CoIn2SnO6 (#146) by r2SCAN+U -> electron density of states mass 0.23 m_e, effective density of conduction states at 300 K 2.8e+18 per cm³, distance to the next conduction band of its spin 2.23 eV, hole mass 5.8 m_e, hole density of states mass 5.8 m_e, effective density of valence states at 300 K 3.5e+20 per cm³